Calculated properties

SevenNet-0+D3(BJ) (machine-learned potential) predicts that a sheet of ScSCl (Pmmn) (1 layer) has a cleavage energy of 0.18 J/m2.
SevenNet-0 (machine-learned potential) gives nickel-site tantalum (14-fold site) in Ni4Ti3 (R-3, No. 148) (1 of 16 replaced) a substitutional energy of 1.14 eV.
r2SCAN predicts that Rh3IrRu2Zr2 (Fmmm, No. 69) has a ΔEf of -0.57 eV atom⁻¹.
LDA (VWN) predicts that niobium-germanium (Cmcm, No. 63) has a DOS within ~0.4 eV of EF of 0.700 states/eV per atom.
HSE06 predicts that neutral antisite carbon on the nitrogen sublattice in Ti8C3N2 (C2/m, No. 12) (26-atom host supercell, chemical potentials taken from the elemental phases) (remark: doubtful: it includes the strain energy of another functional's geometry) has a defect formation energy of 1.70 eV.
MS-PBEl predicts that a neutral antimony vacancy defect (next to 3 Al and 1 Ga) in Al2Ga5As5Sb2 (Cm, No. 8) (42-atom host supercell, chemical potentials taken from the elemental phases) (remark: doubtful: it includes the strain energy of another functional's geometry) has a defect formation energy of 2.36 eV.
HSE06 gives SnAu3Sb2 (I4/mmm, No. 139) a DOS within ~0.4 eV of EF of 0.365 states/eV per atom.
N12 predicts that a neutral Sn-on-Zr antisite (next to 3 C) in Zr4Sn2CN (P-3m1) (32-atom cell, from the pure elements) (remark: doubtful: it includes the strain energy of another functional's geometry) has a defect formation energy of 3.95 eV.